First-principles data

Compound, Symmetry, System, Method, Remark, Result
gaseous SnH2(CO), -, name: carbonyldihydridotin, r2SCAN-D4//ωB97X-D3(BJ), not checked against measurements; another form is lower in this method, adiabatic EA (anion relaxes to weakly associated fragments) 0.83 eV; vertical detachment energy of the anion (weakly bound fragments) 1.43 eV
reaction of aqueous HF plus H3O⁺ that breaks the Hf–N bond in a Hf(OH)3-NH2 cluster representing the oxidized surface of hafnium nitride, -, "3 additional explicit water molecules, 1 M preassociated etchant, incoming ligand binds to the metal first", LC-ωPBE-D3(BJ)/SMD//B3LYP-D4, "this method missed its lab check; the metal has fewer neighbors than in many solids, so may react far more easily than its film; the metal may hold too few waters; ωB97M-V's barriers on metals are below measured ones", maximum Gibbs energy rise from the reactants or any minimum to a later transition state at 25 °C 45.0 kJ/mol; log10 of the pseudo-first-order Eyring rate constant per bond in s⁻¹ at 25 °C and 1 mol/L preassociated etchant 4.9
hydrogen-terminated germanium (111) with one Ge-H bond per top-layer atom, -, "etch step (*Ge)GeF3 + HF(g) → *GeH + GeF4(g) (HF breaking the last Ge-Ge back bond), supercell cross-section 1.25 nm²", rev-vdW-DF2//r2SCAN+rVV10, r2SCAN+rVV10 missed its lab check on barriers, activation energy from the adsorbed state 1.99 eV; transition state energy ETS referenced to the free reactants 1.65 eV; reverse barrier height measured from the adsorbed product state 1.16 eV
gaseous CH2=CMeCOOMe, -, name: methyl methacrylate, G0W0@ωB97X-D3(BJ)//ωB97X-D3(BJ), -, "BE of occupied level 1 (levels counted from the highest, degeneracies grouped) 10.2 eV; BE of occupied level 2 (levels counted from the highest, degeneracies grouped) 10.6 eV; BE of occupied level 3 (levels counted from the highest, degeneracies grouped) 11.4 eV; BE of occupied level 4 (levels counted from the highest, degeneracies grouped) 13.0 eV; BE of occupied level 5 (levels counted from the highest, degeneracies grouped) 13.2 eV; BE of occupied level 6 (levels counted from the highest, degeneracies grouped) 13.8 eV"
polar o-Hf0.5Zr0.5O2 with 6.25% of the cations replaced by Ca and 3.12% of the O sites left vacant as compensation, -, "Hf15Zr15Ca2O62 SQS (one configuration), (111) film strained biaxially by +2%, collective polarization reversal, anions crossing the cation planes, Pbcm-mediated", r2SCAN+rVV10, this method missed its lab check; real films switch at far lower fields, "forward intrinsic coercive field (maximum-slope estimate from the switching path) 18.6 MV/cm; intrinsic switching field from the maximum slope of the energy path, backward 17.7 MV/cm"
cubic Sc2O3, "Ia-3, no. 206", "zirconium replacing scandium, Sc site in a shell of 6 O, mean radius 2.12 Å, charge states 0 and -1 with net moments of 1 μB and 0 μB respectively", DD-r2SCAN, one charge is never the lowest (negative U); such values missed their lab check, vertical photoionisation energy for electron release from charge state -1 1.97 eV; vertical emission energy for radiative capture of a hole by the defect in charge state -1 4.74 eV
Ga DB backed by three N atoms near the interface of Si3N4 with the polar faces of GaN, -, "0.6 Å into the GaN from interface 1, the Ga face, (0001), of GaN against Si3N4, total charge 0, reaction: Ga• + HF → Ga-F + H", HISS, one path at one site in one model; an end point may not be fully relaxed; not checked against measurements, ΔE_rxn (separated reactants → separated products) 0.12 eV
(2×1)-reconstructed Si0.5Ge0.5(100) surface with each dimer atom terminated by one fluorine atom, -, "etch step (*Si)GeF3 + *Ge-F → *Si + *Ge + GeF4(g) (GeF4 leaving, with a neighbour's F; once the site has reacted with 2 F2), at the Ge that starts bonded to F at 1.70, F at 1.76, F at 1.76, F at 2.27 and Si at 2.37 Å, whose 2.37 Å bond breaks, 1.22 nm² cell", HSE06-D3(BJ)//r2SCAN+rVV10, "its k-points omit Γ, so the gap may be too wide; one random arrangement of the alloy; the saddle covers only a later part of the step", computed transition-state bandgap of the thin slab with surface states 1.13 eV
c-Si, -, "substitutional antimony impurity adjacent to a substitutional gold impurity, charge 0, spin 1, about C3v symmetry, nucleus: Si with 4 Si at 2.36 Å, 5.9 Å from the atom with the most spin, mean of 6 alike", PBEsol on HSE06 geometries, the ground state is unsure; the isotropic part lacks core polarization, Fermi-contact hyperfine coupling a for silicon-29 -11.8 MHz; axial spin-dipolar term b of the ²⁹Si A-tensor (A∥ = a_iso + 2b) -2.13 MHz
gas-phase dissociative ionization e⁻ + La(NH2)(OEt)2 → La(OEt)2 + NH2⁺ + 2 e⁻, -, -, PBE0-D3(BJ)//ωB97X-D3(BJ), not checked against measurements, 0 K thermochemical threshold energy 14.79 eV
"fluorinated rutile SnO2(110), with 9.3 F per nm²", -, "ligand transfer F* + HBr → Br* + HF, which hands Br to a top Sn atom (originally bonded to 5 O and 1 F), 1.29 nm² cell", r2SCAN+rVV10, sensitive to the slab's thickness, "interatomic Br-Sn distance in the activated complex (bond made by the reaction) 3.11 Å; interatomic H-F distance in the activated complex (bond made by the reaction) 1.12 Å; hydrogen-bromine distance in the transition-state geometry, for the bond that breaks 1.68 Å; fluorine-tin distance in the transition-state geometry, for the bond that breaks 2.14 Å; lower bound on the imaginary frequency of the first-order saddle point 185 cm^-1"
(2×2)-O_fcc/Ir(111) at θ_O = 0.25, -, "Cl atom (bonded to Nb, and to Ir of the surface; one of 2 alike) of intact adsorbed NbCl5, adsorbate coverage of 0.98 per nm²", r2SCAN+rVV10, "partly dissociated, with a bond stretched by over 18%; at best metastable, as a reacted form is lower; a bond of the surface opens", d_Cl-Nb 2.64 Å; distance from adsorbate Cl to the bonded surface Ir atom 2.37 Å; height above the topmost non-hydrogen atom of the adsorbate-free surface 1.2 Å
theta-Al2O3, C2/m, "F on O's site next to Mg on Al's site, charge -1, spin 1/2, on the O site with 3 Al at a mean 1.83 Å and the Al site with 6 O at a mean 1.93 Å, about C1 symmetry, nucleus: Al with 3 O at 1.77 to 1.80 Å and 1 F at 1.89 Å, with the most spin", DD-PBE0 on HSE06 geometries, this charge is never the stable one; the isotropic part lacks core polarization, a_iso(²⁷Al) 615 MHz; ²⁷Al dipolar hyperfine coupling b (A∥ = a_iso + 2b) 27.6 MHz
tungsten nitride W2N, "I4_1/amd, no. 141", potassium replacing tungsten, PBEsol on r2SCAN geometries, not checked against measurements; the host's order may not be its lowest, dissolution energy of K with elemental bulk K and W as reference states 2.95 eV
amorphous In-Ga-Zn oxide (In:Ga:Zn = 10:1:1), -, "In atom (bonded to 5 O; 3.54 Å from the defect) at an O vacancy (charge +2; the missing O was bonded to 2 In and 1 Zn; nearest metals Zn at 1.9 Å, In at 2.2 Å, In at 2.3 Å, In at 3.2 Å and In at 3.5 Å)", LAK on r2SCAN geometries, "such values missed their lab check, which had only other elements; a learned potential made the glass", C_Q (e²qQ/h) of ¹¹⁵In -169 MHz
cubic Y2O3, -, "hafnium replacing yttrium adjacent to germanium replacing yttrium, charge -1, spin 1/2, on the Y site with 6 O at a mean 2.28 Å and the Y site with 6 O at a mean 2.28 Å, about C1 symmetry, nucleus: O with 1 Ge at 1.95 Å and 3 Y at 2.26 to 2.37 Å, 1.95 Å from the atom with the most spin", HSE, -, p-projected spin magnetization within the atom's PAW sphere 0.027 electrons
Si2H6* dissociation to SiH3SiH2* + H* on Si/Ru(10-15) with 5.9 Si atoms/nm², -, cell cross-section 1.35 nm^2, harmonic transition-state theory on RPBE//rev-vdW-DF2, an adsorbate has partly split, "log₁₀(k_−1/s⁻¹), reverse step, per site with θ = 1 for each reacting adsorbate, T = 300 °C 4.7"
HCHO* dissociation to CH2* + O* on O/Mo(110) with an initial coverage of 10.7 O atoms/nm², -, cell cross-section 1.12 nm^2, harmonic transition-state theory on rev-vdW-DF2, this method missed its lab check on clean surfaces' barriers; the layer has a lower arrangement that the search missed; any barrier to entering the layer is left out, "log10(sr) at 300 °C, with sr the reactive sticking coefficient without blocking by the layer 0.0"
Si(OEt)4 adsorbed on bare monoclinic HfO2(001), -, "coverage 0.95 per nm², reacted: split into SiC6H15O3 (on Hf and O) and C2H5O (on Hf), 1 Si-O bond opened", r2SCAN+rVV10, "not checked against measurements; the surface is metastable, as it has a lower form; other products may be lower", "energy of reactive adsorption from the gas phase, negative for exothermic adsorption -4.44 eV"
clean RuAl(110) surface, -, "C atom (in C8H12Pt; bonded to H and 2 C, and to Ru of the surface; C-C 1.46 to 1.47 Å, C-surface Ru 2.33 Å) of reacted Pt(MeCp)Me3 (split into C8H12Pt (on Al and Ru), CH3 (on Al and Ru) and H (on Ru)), adsorbate coverage of 1.00 per nm²", PBEsol ΔSCF on r2SCAN+rVV10 geometries, not checked against measurements; other products may be lower, "core-level C 1s binding-energy shift (relative to C bonded to H, 2 C and Pt in gaseous Pt(MeCp)Me3, a mean over 2 such atoms, after adding the adsorbate-free surface's work function) -1.70 eV"
indium aluminum phosphide InAl3P4, "P-43m, no. 215", "gadolinium replacing aluminum, chemically ordered alloy", HSE, -, "d_min(Gd–P), q = 0 2.69 Å; Gd off-site displacement, q = 0 0.03 Å"
Zr, "P6_3/mmc, no. 194", "under uniaxial tension along [2-1-10], all other stress components relaxed", r²SCAN, -, dilatation at 6.2% applied strain in tension 1.4 %; dilatation at 7.5% applied strain in tension 1.1 %
"gallium zinc oxide (amorphous, 1 Ga per 1 Zn)", -, "O atom (bonded to 1 Ga and 2 Zn; to 1 Ga and 3 Zn without the defect; 2.36 Å from the defect) at interstitial H (charge +1; as a hydroxyl; nearest metals Ga at 2.4 Å, Zn at 2.6 Å, Ga at 2.7 Å, Zn at 2.9 Å and Ga at 3.1 Å)", LAK on r2SCAN geometries, such values missed their lab check; a learned potential made the glass, ¹⁷O quadrupolar coupling constant C_Q 4.50 MHz
nickel silicide NiSi, "Pnma, no. 62", "substitutional Al-Al pair on Si sites, MnP structure, 96-atom host supercell, relaxed distance 3.85 Å, ideal site distance 3.80 Å, 2 common host neighbors", r²SCAN, -, change in relaxation volume upon pair formation 0.1 Å^3; largest displacement among the host lattice atoms 0.12 Å; q_Bader(Al) 1.92 e; minimum Al-Ni distance 2.35 Å; off-center displacement of Al 0.10 Å